Simulation summary

A Zn atom (neighbours O at 1.87, 1.90, 1.96 and 2.32 Å; nearest metal Ga at 3.08 Å; 3.24 Å from the defect) at an O vacancy holding one H (charge 0; as H on metal; the missing O was bonded to 1 In, 1 Ga and 1 Zn; nearest metals Ga at 1.8 Å, Zn at 2.1 Å, In at 2.5 Å, Zn at 2.7 Å and Zn at 3.2 Å) in am-InGaZnO₄ was studied in LAK on r2SCAN geometries (remark: not checked against measurements; a learned potential made the glass; it may ionize in a larger cell; the isotropic part lacks core polarization; this form is never the stable one in HSE06), where its isotropic ⁶⁷Zn hyperfine coupling equals 26.6 MHz, its principal ⁶⁷Zn hyperfine value (smallest in size) equals 25.3 MHz, its principal ⁶⁷Zn hyperfine value (middle in size) equals 26.0 MHz and its principal ⁶⁷Zn hyperfine value (largest in size) equals 28.6 MHz.
A Zn atom (neighbours O at 1.90, 1.94 and 2.11 Å; nearest metal Ga at 2.61 Å; 5.11 Å from the defect) at an O vacancy holding one H (charge 0; as H on metal; the missing O was bonded to 1 Ga and 2 Zn; nearest metals Zn at 1.4 Å, Zn at 2.0 Å, Ga at 2.6 Å, Ga at 3.2 Å and Zn at 3.5 Å) in amorphous Ga-Zn oxide (Ga:Zn = 1:2) was studied in HSE06 on r2SCAN geometries (remark: not checked against measurements; a learned potential made the glass; the isotropic part lacks core polarization; this form is never the stable one in HSE06), where its isotropic ⁶⁷Zn hyperfine coupling equals 231 MHz, its principal ⁶⁷Zn hyperfine value (smallest in size) equals 216 MHz, its principal ⁶⁷Zn hyperfine value (middle in size) equals 222 MHz and its principal ⁶⁷Zn hyperfine value (largest in size) equals 255 MHz.
A Zn atom (neighbours O at 1.89, 1.94 and 1.98 Å; nearest metal Ga at 2.80 Å; 1.93 Å from the defect) at an O vacancy (charge +1; the missing O was bonded to 2 Ga and 1 Zn; nearest metals Zn at 1.9 Å, Ga at 2.1 Å, Ga at 2.3 Å, Ga at 3.5 Å and Zn at 3.8 Å) in Ga-Zn-O in the amorphous phase (Ga:Zn at. ratio 2:1) was studied in LAK on r2SCAN geometries (remark: not checked against measurements; a learned potential made the glass; the isotropic part lacks core polarization; this form is never the stable one in HSE06), where its isotropic ⁶⁷Zn hyperfine coupling equals 113 MHz, its principal ⁶⁷Zn hyperfine value (smallest in size) equals 100 MHz, its principal ⁶⁷Zn hyperfine value (middle in size) equals 105 MHz and its principal ⁶⁷Zn hyperfine value (largest in size) equals 132 MHz.
A Zn atom (neighbours O at 1.94, 2.01, 2.05 and 2.19 Å; H at 1.78 Å; nearest metal Ga at 2.90 Å; 1.78 Å from the defect) at interstitial H (charge 0; as H on metal; nearest metals Zn at 1.8 Å, Ga at 2.2 Å, In at 3.2 Å, In at 3.3 Å and Ga at 3.3 Å) in a-InGaZnO (In:Ga:Zn = 1:2:1) was studied in LAK on r2SCAN geometries (remark: a learned potential made the glass; the structure isn't a minimum in HSE06; the isotropic part lacks core polarization; this form is never the stable one in HSE06), where its isotropic ⁶⁷Zn hyperfine coupling equals -52.9 MHz, its principal ⁶⁷Zn hyperfine value (smallest in size) equals -38.2 MHz, its principal ⁶⁷Zn hyperfine value (middle in size) equals -54.1 MHz and its principal ⁶⁷Zn hyperfine value (largest in size) equals -66.5 MHz.
A Zn atom (neighbours O at 2.03, 2.05, 2.06 and 2.09 Å; nearest metal In at 2.97 Å; 2.15 Å from the defect) at an O vacancy (charge +1; the missing O was bonded to 2 Ga and 1 Zn; nearest metals Ga at 1.6 Å, Zn at 2.2 Å, Ga at 2.7 Å, Zn at 2.9 Å and Ga at 3.4 Å) in a-InGaZnO (In:Ga:Zn = 2:1:2) was studied in r2SCAN meta-GGA (remark: not checked against measurements; a learned potential made the glass; the isotropic part lacks core polarization; this form is never the stable one in HSE06), where its isotropic ⁶⁷Zn hyperfine coupling equals 38.4 MHz, its principal ⁶⁷Zn hyperfine value (smallest in size) equals 33.1 MHz, its principal ⁶⁷Zn hyperfine value (middle in size) equals 36.4 MHz and its principal ⁶⁷Zn hyperfine value (largest in size) equals 45.7 MHz.
A Zn atom (neighbours O at 1.88, 1.98, 2.00 and 2.01 Å; nearest metal Ga at 2.92 Å; 2.54 Å from the defect) at an O vacancy holding two H (charge +1; as two H on metals; the missing O was bonded to 1 In and 3 Zn; nearest metals Zn at 1.8 Å, Zn at 1.9 Å, Zn at 2.1 Å, In at 2.6 Å and Ga at 3.2 Å) in a-InGaZnO (In:Ga:Zn = 1:1:4) was studied in HSE06 on r2SCAN geometries (remark: a learned potential made the glass; the isotropic part lacks core polarization; this form is never the stable one in HSE06), where its isotropic ⁶⁷Zn hyperfine coupling equals -6.6 MHz, its principal ⁶⁷Zn hyperfine value (smallest in size) equals -6.3 MHz, its principal ⁶⁷Zn hyperfine value (middle in size) equals -6.7 MHz and its principal ⁶⁷Zn hyperfine value (largest in size) equals -6.9 MHz.
Within LAK on r2SCAN geometries, a Zn atom (neighbours O at 1.92, 2.01, 2.04 and 2.05 Å; nearest metal Ga at 2.81 Å; 2.71 Å from the defect) at an O vacancy holding one H (charge 0; as H on metal; the missing O was bonded to 1 Ga and 2 Zn; nearest metals Zn at 1.8 Å, Zn at 2.1 Å, Zn at 2.7 Å, Zn at 2.8 Å and Ga at 2.8 Å) in amorphous Ga-Zn oxide (Ga:Zn = 1:5) (remark: not checked against measurements; a learned potential made the glass; the structure isn't a minimum in HSE06; the isotropic part lacks core polarization; this form is never the stable one in HSE06) is found to have an isotropic ⁶⁷Zn hyperfine coupling of 9.6 MHz, a principal ⁶⁷Zn hyperfine value (smallest in size) of 8.6 MHz, a principal ⁶⁷Zn hyperfine value (middle in size) of 9.6 MHz and a principal ⁶⁷Zn hyperfine value (largest in size) of 10.6 MHz.
Within LAK on r2SCAN geometries, the metal with the most spin at an O vacancy (charge +1) in Ga-Zn-O in the amorphous phase (Ga:Zn at. ratio 1:1) (remark: not checked against measurements; a learned potential made the glass; the isotropic part lacks core polarization; such forms are almost never the stable ones; some sites may ionize in a larger cell) is found to have an isotropic ⁶⁷Zn hyperfine coupling (mean over 9 sites where that is Zn) of 355 MHz, an isotropic ⁶⁷Zn hyperfine coupling (lowest of 9 sites where that is Zn) of 128 MHz, an isotropic ⁶⁷Zn hyperfine coupling (highest of 9 sites where that is Zn) of 630 MHz and a scatter (1σ) of the isotropic ⁶⁷Zn hyperfine coupling (over 9 sites where that is Zn) of 138 MHz.
A Zn atom (neighbours O at 1.93, 2.02, 2.04, 2.05 and 2.28 Å; nearest metal Ga at 2.67 Å; 5.21 Å from the defect) at an O vacancy holding one H (charge 0; as H on metal; the missing O was bonded to 1 In, 1 Ga and 1 Zn; nearest metals In at 1.9 Å, Zn at 2.1 Å, Ga at 2.3 Å, In at 3.3 Å and In at 3.4 Å) in a-InGaZnO (In:Ga:Zn = 2:3:1) was studied in r2SCAN meta-GGA (remark: not checked against measurements; a learned potential made the glass; it may ionize in a larger cell; the isotropic part lacks core polarization; this form is never the stable one in HSE06), where its isotropic ⁶⁷Zn hyperfine coupling equals 14.7 MHz, its principal ⁶⁷Zn hyperfine value (smallest in size) equals 14.0 MHz, its principal ⁶⁷Zn hyperfine value (middle in size) equals 14.2 MHz and its principal ⁶⁷Zn hyperfine value (largest in size) equals 16.0 MHz.
Within r2SCAN meta-GGA, a Zn atom (neighbours O at 1.93, 1.94, 2.11 and 2.17 Å; H at 2.05 Å; nearest metal Zn at 2.87 Å; 2.05 Å from the defect) at interstitial H (charge 0; as H on metal; nearest metals Zn at 1.7 Å, Zn at 1.8 Å, Zn at 2.1 Å, Zn at 3.5 Å and Ga at 3.5 Å) in amorphous In-Ga-Zn oxide (In:Ga:Zn = 2:1:3) (remark: a learned potential made the glass; the structure isn't a minimum in HSE06; the isotropic part lacks core polarization; this form is never the stable one in HSE06) is found to have an isotropic ⁶⁷Zn hyperfine coupling of -11.5 MHz, a principal ⁶⁷Zn hyperfine value (smallest in size) of -6.3 MHz, a principal ⁶⁷Zn hyperfine value (middle in size) of -13.4 MHz and a principal ⁶⁷Zn hyperfine value (largest in size) of -14.7 MHz.
Within r2SCAN meta-GGA, a Zn atom (neighbours O at 1.94, 1.98, 2.10, 2.10 and 2.36 Å; nearest metal Ga at 2.81 Å; 7.09 Å from the defect) at an O vacancy holding one H (charge 0; as H on metal; the missing O was bonded to 3 Ga; nearest metals Ga at 1.7 Å, Ga at 1.8 Å, Ga at 2.4 Å, Ga at 3.4 Å and Ga at 3.7 Å) in Ga-Zn-O in the amorphous phase (Ga:Zn at. ratio 5:1) (remark: not checked against measurements; a learned potential made the glass; the isotropic part lacks core polarization; this form is never the stable one in HSE06) is found to have an isotropic ⁶⁷Zn hyperfine coupling of 7.4 MHz, a principal ⁶⁷Zn hyperfine value (smallest in size) of 6.4 MHz, a principal ⁶⁷Zn hyperfine value (middle in size) of 6.7 MHz and a principal ⁶⁷Zn hyperfine value (largest in size) of 9.3 MHz.
Within LAK on r2SCAN geometries, a Zn atom (neighbours O at 1.92, 2.00, 2.05 and 2.05 Å; H at 1.90 Å; nearest metal Ga at 3.00 Å; 1.9 Å from the defect) at interstitial H (charge 0; as H on metal; nearest metals Zn at 1.9 Å, In at 2.1 Å, In at 2.4 Å, Zn at 2.8 Å and In at 3.3 Å) in amorphous In-Ga-Zn oxide (In:Ga:Zn = 3:1:2) (remark: a learned potential made the glass; the structure isn't a minimum in HSE06; the isotropic part lacks core polarization; this form is never the stable one in HSE06) is found to have an isotropic ⁶⁷Zn hyperfine coupling of -26.9 MHz, a principal ⁶⁷Zn hyperfine value (smallest in size) of -15.4 MHz, a principal ⁶⁷Zn hyperfine value (middle in size) of -27.6 MHz and a principal ⁶⁷Zn hyperfine value (largest in size) of -37.7 MHz.
Within LAK on r2SCAN geometries, a Zn atom (neighbours O at 1.95, 1.99, 2.09, 2.13 and 2.43 Å; nearest metal Zn at 2.95 Å; 2.4 Å from the defect) at interstitial H (charge 0; as H on metal; nearest metals Zn at 1.8 Å, Zn at 2.4 Å, Ga at 2.7 Å, Ga at 2.8 Å and In at 3.3 Å) in a-InGaZnO (In:Ga:Zn = 1:3:6) (remark: a learned potential made the glass; the structure isn't a minimum in HSE06; the isotropic part lacks core polarization; this form is never the stable one in HSE06) is found to have an isotropic ⁶⁷Zn hyperfine coupling of -13.0 MHz, a principal ⁶⁷Zn hyperfine value (smallest in size) of -11.8 MHz, a principal ⁶⁷Zn hyperfine value (middle in size) of -13.1 MHz and a principal ⁶⁷Zn hyperfine value (largest in size) of -14.0 MHz.
A Zn atom (neighbours O at 1.87, 1.91 and 2.07 Å; nearest metal Ga at 2.79 Å; 1.74 Å from the defect) at an O vacancy (charge +1; the missing O was bonded to 1 In, 1 Ga and 1 Zn; nearest metals Zn at 1.7 Å, Ga at 1.9 Å, In at 2.7 Å, Zn at 3.3 Å and Zn at 3.3 Å) in a-InGaZnO (In:Ga:Zn = 5:1:6) was studied in r2SCAN meta-GGA (remark: not checked against measurements; a learned potential made the glass; it may ionize in a larger cell; the isotropic part lacks core polarization; this form is never the stable one in HSE06), where its isotropic ⁶⁷Zn hyperfine coupling equals 122 MHz, its principal ⁶⁷Zn hyperfine value (smallest in size) equals 111 MHz, its principal ⁶⁷Zn hyperfine value (middle in size) equals 116 MHz and its principal ⁶⁷Zn hyperfine value (largest in size) equals 139 MHz.
Within HSE06 on r2SCAN geometries, a Zn atom (neighbours O at 1.94, 1.97, 2.01 and 2.02 Å; nearest metal Ga at 3.17 Å; 5.7 Å from the defect) at an O vacancy holding one H (charge 0; as H on metal; the missing O was bonded to 1 In, 1 Ga and 2 Zn; nearest metals Ga at 1.6 Å, Zn at 1.9 Å, In at 2.6 Å, Zn at 2.6 Å and Zn at 3.6 Å) in a-InGaZnO (In:Ga:Zn = 1:3:2) (remark: not checked against measurements; a learned potential made the glass; it may ionize in a larger cell; the isotropic part lacks core polarization; this form is never the stable one in HSE06) is found to have an isotropic ⁶⁷Zn hyperfine coupling of 14.3 MHz, a principal ⁶⁷Zn hyperfine value (smallest in size) of 13.6 MHz, a principal ⁶⁷Zn hyperfine value (middle in size) of 13.8 MHz and a principal ⁶⁷Zn hyperfine value (largest in size) of 15.6 MHz.
A Zn atom (neighbours O at 1.89, 1.99, 2.06 and 2.09 Å; nearest metal In at 2.99 Å; 3.25 Å from the defect) at an O vacancy holding two H (charge +1; as two H on metals; the missing O was bonded to 2 In and 2 Zn; nearest metals Zn at 1.8 Å, Zn at 2.4 Å, In at 2.5 Å, In at 2.6 Å and Zn at 2.7 Å) in In-Zn-O in the amorphous phase (In:Zn at. ratio 1:3) was studied in HSE06 on r2SCAN geometries (remark: a learned potential made the glass; the structure isn't a minimum in HSE06; the isotropic part lacks core polarization; this form is never the stable one in HSE06), where its isotropic ⁶⁷Zn hyperfine coupling equals -5.8 MHz, its principal ⁶⁷Zn hyperfine value (smallest in size) equals -5.4 MHz, its principal ⁶⁷Zn hyperfine value (middle in size) equals -5.8 MHz and its principal ⁶⁷Zn hyperfine value (largest in size) equals -6.3 MHz.
Within r2SCAN meta-GGA, a Zn atom (neighbours O at 1.93, 1.93 and 1.94 Å; H at 1.78 Å; nearest metal Zn at 3.07 Å; 1.78 Å from the defect) at interstitial H (charge 0; as H on metal; nearest metals Zn at 1.8 Å, Zn at 1.8 Å, In at 3.0 Å, In at 3.1 Å and Zn at 3.2 Å) in amorphous In-Zn oxide (In:Zn = 1:2) (remark: a learned potential made the glass; the structure isn't a minimum in HSE06; the isotropic part lacks core polarization; this form is never the stable one in HSE06) is found to have an isotropic ⁶⁷Zn hyperfine coupling of -32.8 MHz, a principal ⁶⁷Zn hyperfine value (smallest in size) of -15.7 MHz, a principal ⁶⁷Zn hyperfine value (middle in size) of -39.2 MHz and a principal ⁶⁷Zn hyperfine value (largest in size) of -43.5 MHz.
Within r2SCAN meta-GGA, a Zn atom (neighbours O at 1.94, 1.95, 2.05 and 2.27 Å; H at 1.67 Å; nearest metal In at 2.99 Å; 1.67 Å from the defect) at an O vacancy holding two H (charge +1; as two H on metals; the missing O was bonded to 1 In, 1 Ga and 2 Zn; nearest metals In at 1.8 Å, Zn at 2.2 Å, Zn at 2.2 Å, Ga at 2.3 Å and Zn at 3.5 Å) in a-InGaZnO (In:Ga:Zn = 2:1:1) (remark: a learned potential made the glass; the structure isn't a minimum in HSE06; the isotropic part lacks core polarization; this form is never the stable one in HSE06) is found to have an isotropic ⁶⁷Zn hyperfine coupling of -55.1 MHz, a principal ⁶⁷Zn hyperfine value (smallest in size) of -43.9 MHz, a principal ⁶⁷Zn hyperfine value (middle in size) of -48.1 MHz and a principal ⁶⁷Zn hyperfine value (largest in size) of -73.3 MHz.
Within LAK on r2SCAN geometries, a Zn atom (neighbours O at 2.00, 2.02, 2.02, 2.08 and 2.25 Å; nearest metal Zn at 2.97 Å; 2.31 Å from the defect) at interstitial H (charge 0; as H on metal; nearest metals Zn at 1.7 Å, Zn at 2.3 Å, Ga at 2.9 Å, Ga at 3.2 Å and Ga at 3.3 Å) in a-InGaZnO (In:Ga:Zn = 3:2:1) (remark: a learned potential made the glass; the structure isn't a minimum in HSE06; the isotropic part lacks core polarization; this form is never the stable one in HSE06) is found to have an isotropic ⁶⁷Zn hyperfine coupling of -8.9 MHz, a principal ⁶⁷Zn hyperfine value (smallest in size) of -5.8 MHz, a principal ⁶⁷Zn hyperfine value (middle in size) of -10.2 MHz and a principal ⁶⁷Zn hyperfine value (largest in size) of -10.6 MHz.
Within HSE06 on r2SCAN geometries, a Zn atom (neighbours O at 1.89, 1.92 and 1.96 Å; nearest metal Zn at 2.75 Å; 1.67 Å from the defect) at an O vacancy (charge +1; the missing O was bonded to 1 In and 3 Zn; nearest metals Zn at 1.3 Å, Zn at 1.7 Å, Zn at 2.3 Å, In at 2.6 Å and Zn at 3.3 Å) in In-Zn-O in the amorphous phase (In:Zn at. ratio 1:5) (remark: not checked against measurements; a learned potential made the glass; it may ionize in a larger cell; the isotropic part lacks core polarization; this form is never the stable one in HSE06) is found to have an isotropic ⁶⁷Zn hyperfine coupling of 208 MHz, a principal ⁶⁷Zn hyperfine value (smallest in size) of 197 MHz, a principal ⁶⁷Zn hyperfine value (middle in size) of 198 MHz and a principal ⁶⁷Zn hyperfine value (largest in size) of 229 MHz.
Within LAK on r2SCAN geometries, a Zn atom (neighbours O at 1.89, 1.94, 2.07 and 2.14 Å; nearest metal Ga at 2.76 Å; 2.69 Å from the defect) at an O vacancy holding two H (charge +1; as two H on metals; the missing O was bonded to 3 Ga and 1 Zn; nearest metals Ga at 1.8 Å, Ga at 2.0 Å, Ga at 2.4 Å, Zn at 2.5 Å and Ga at 3.5 Å) in a-InGaZnO (In:Ga:Zn = 1:4:1) (remark: a learned potential made the glass; the structure isn't a minimum in HSE06; the isotropic part lacks core polarization; this form is never the stable one in HSE06) is found to have an isotropic ⁶⁷Zn hyperfine coupling of -6.8 MHz, a principal ⁶⁷Zn hyperfine value (smallest in size) of -6.5 MHz, a principal ⁶⁷Zn hyperfine value (middle in size) of -7.0 MHz and a principal ⁶⁷Zn hyperfine value (largest in size) of -7.1 MHz.
Within r2SCAN meta-GGA, the metal with the most spin at interstitial H (charge 0; with a neutral H atom or a hole on O) in a-InGaZnO (In:Ga:Zn = 4:1:1) (remark: a learned potential made the glass; the isotropic part lacks core polarization; such forms are almost never the stable ones; most sites ionize in HSE06) is found to have an isotropic ⁶⁷Zn hyperfine coupling (mean over 4 sites where that is Zn) of -40.0 MHz, an isotropic ⁶⁷Zn hyperfine coupling (lowest of 4 sites where that is Zn) of -80.0 MHz, an isotropic ⁶⁷Zn hyperfine coupling (highest of 4 sites where that is Zn) of 22.0 MHz and a scatter (1σ) of the isotropic ⁶⁷Zn hyperfine coupling (over 4 sites where that is Zn) of 44 MHz.